At the rev-vdW-DF2 level, the transition state for diffusion of H into the Pt(111) surface (the most weakly bound atom of an adsorbed layer of 10.6 H atoms/nm² (5 per cell), with the others left on the surface, between its most stable site up to 2.15 Å deep and that 2.15 to 4.3 Å deep) shows a z(H) − z(top atoms of clean surface) of -2.29 Å, a distance between H and the closest Pt atom of 1.73 Å, a distance from H to its nearest H neighbor in the adlayer of 3.30 Å and a H Bader charge of 0.00 e.
According to DFT (r2SCAN), an O atom (bonded to 2 Ga and 1 Zn; 3.77 Å from the defect) at an O vacancy (charge +2; the missing O was bonded to 1 Ga and 3 Zn; nearest metals Zn at 2.3 Å, Zn at 2.4 Å, Zn at 2.7 Å, Ga at 3.0 Å and Ga at 3.5 Å) in amorphous GaZnO_x (Ga/Zn = 1/2) (remark: not checked against measurements; a learned potential made the glass; without the cell's charged background, about 0.2 eV higher per unit of positive charge; with the core hole its sign may differ) has an initial-state O 1s core-level shift (CLS) from the mean O binding energy in the defect-free film of 0.25 eV and an O 1s binding energy shift in the initial-state approximation, relative to the same atom without the defect of 0.14 eV.
At the rev-vdW-DF2 on r2SCAN+rVV10 geometries level, the reaction In-O + NH3 → In-NH2 + H-O of one molecule with one In-O bond in amorphous In2O3 (at one 2.16 Å bond picked as typical, with the attacked In bonded to 6 O, and the leaving O to 4 In at angles of 100°, 110° and 127° to the bond) (remark: barely checked against measurements; a learned potential made the glass; other bonds change too; probably about 0.2 eV too low, to judge by coupled cluster on molecules; the search is unsure in glasses with a metal; includes the molecule's move from another atom, where it may react more easily) shows an activation energy relative to the molecule's lowest-energy state next to the bond of 0.50 eV.
According to r2SCAN molecular dynamics, the recoil ejection of ZrF from the surface of initially bare monoclinic ZrO2(-111), then modified (O replaced by 2 F: 0.8 per nm²) (kick along the outward normal to the group ZrF as a whole with ligands that it shared with its neighbours, which has 5 Zr-O, 1 Zr-F and 1 F-Zr bonds to the surface and whose Zr lies 1.15 Å below the highest atom, 1.33 nm² cell at 0 K, one trajectory after a recoil of 21.11 eV, the departing fragment being the kicked atoms with any ligands that hung on them, less any that have broken away) (remark: may be off, as the trajectory didn't conserve energy well) has a μ of the departing fragment within its integration spheres at 105.12 fs of 0.00 Bohr magnetons, a μ of the departing fragment within its integration spheres at 148.75 fs of 0.00 Bohr magnetons, a μ of the departing fragment within its integration spheres at 211.45 fs of 0.00 Bohr magnetons and a μ of the departing fragment within its integration spheres at 289.43 fs of 0.00 Bohr magnetons.
At the optB88-vdW//rev-vdW-DF2 level, the decomposition of MoO2Br2* to MoOBr2* + O* over silicon-terminated Mo3Si(110) with preadsorbed bromine (7.4 atoms/nm²) (cell cross-section 1.35 nm^2) (remark: the same calculation in rev-vdW-DF2 missed its lab check on clean surfaces' barriers; the layer rearranges into a higher form than its reference, and a lower one may exist; any barrier to entering the layer is left out; no saddle, and the path may rise further) shows a maximum energy along the proposed reaction path, relative to the gas-phase reactant of 0.37 eV.
At the RPBE-D3//r2SCAN+rVV10 level, bare m-HfO2(-111) with adsorbed Cr(CO)6 (0.76 intact molecules per nm²) (remark: not checked against measurements) shows an adsorption energy, negative when adsorption is favourable of -0.62 eV.
According to ωB97M-V/C-PCM//B3LYP-D4 with no outer waters and a literature proton hydration energy, the acid dissociation [Ta(C2O4)(OH)4]⁻ ⇌ [TaO(C2O4)(OH)3]²⁻ + H⁺ in aqueous solution (ligand, in any protonation state: oxalate) (remark: the same calculation in ωB97M-V/SMD missed its lab check) has a −log₁₀ Ka (T = 25 °C) of 8.4.
At the G0W0@ωB97X-D3(BJ)//ωB97X-D3(BJ) level, gaseous GeMe3Br (name: bromotrimethylgermane) (remark: not checked against measurements) shows a binding energy of occupied level 7, counted from the highest, with levels of like energy grouped of 22.4 eV, a binding energy of occupied level 8, counted from the highest, with levels of like energy grouped of 22.9 eV and a binding energy of occupied level 9, counted from the highest, with levels of like energy grouped of 23.7 eV.
According to DFT (r2SCAN), an H atom (of a hydroxyl; nearest O at 0.978 and 2.09 Å; its O has In at 2.19 Å (which has 5 O), In at 2.28 Å (6 O), In at 2.32 Å (5 O)) at interstitial H (charge -1; as a hydroxyl; nearest metals In at 2.4 Å, In at 2.7 Å, In at 2.7 Å, In at 3.3 Å and In at 3.4 Å) in amorphous InZnO_x (In/Zn = 2/1) (remark: such values missed their lab check, which had only other elements; a learned potential made the glass; it may ionize in a larger cell; metals trap two of the electrons, and in HSE06 such forms are almost never as stable as charge +1) has a C_Q(²H) of 0.263 MHz and a ηQ of 0.04.
At the hybrid DFT (HSE06) level, an Al vacancy near the interface of SiO2 on the polar faces of Al0.25Ga0.75N (5.8 Å into the Al0.25Ga0.75N from interface 1, the metal face, (0001), of Al0.25Ga0.75N against SiO2, at a site bonded to 4 N) (remark: one site in one model; not converged with the cell's size; an unsure charge correction; this method missed its lab check) shows a spacing of the (q/q−1) and (q+1/q) charge transition levels, U_eff = ε(q/q−1) − ε(q+1/q), at q = -2 of 0.41 eV.
According to ωB97M-V//ωB97X-D3(BJ), the gas-phase insertion Al(CH3)2Cl + SiCl2 → Al(SiCl2CH3)(CH3)Cl has a reaction Gibbs energy ΔrG at 400 °C and 1 bar of -24.1 kJ/mol.
At the rev-vdW-DF2 level, the band of the C-C stretch of CH3 bonded to C (mixed with the rock of CH3 bonded to C; skeletal bend at C bonded to three C and N; the highest in wavenumber of 3 such; 4 modes per cell) at the reacting site after the step N-H* + Mo(NtBu)2(NMe2)2 → N-Mo(NtBu)2(NMe2)* + HNMe2 on β-Si3N4(0001) with surface densities of 6.0 nm⁻² for NH2 and 6.0 nm⁻² for NH (supercell cross-section 1.5 nm²) (remark: not checked against measurements; the product may have lower forms) shows an absolute IR intensity A per cell (E-field perpendicular to the surface) of 8.7 km/mol.